Simulation summary

trigonal Al3AgSc3Ge2 (space group P31m), neutral antisite Al on the Sc sublattice (Al_Sc), 27-atom simulation cell, with respect to the elemental phases by AM05 (remark: doubtful: it includes the strain energy of another functional's geometry) -> formation energy 2.15 eV
triclinic Bi3SbS2Te4 (space group P1), neutral Te-site vacancy (V_Te) (next to 1 Bi and 2 Sb), 30-atom simulation cell, with respect to the elemental phases by HSE06+D3(BJ) (remark: doubtful: it includes the strain energy of another functional's geometry) -> formation energy 1.82 eV
tetragonal Al2AuZr (space group P4/mmm), neutral Au-site vacancy (V_Au), 32-atom simulation cell, with respect to the elemental phases by rMS-RPBEl (remark: doubtful: it includes the strain energy of another functional's geometry) -> formation energy 2.75 eV
cubic AlRhRuSi (space group F-43m), neutral antisite Al on the Si sublattice (Al_Si), 32-atom simulation cell, with respect to the elemental phases by HSE06 hybrid DFT (remark: doubtful: it includes the strain energy of another functional's geometry) -> formation energy -1.45 eV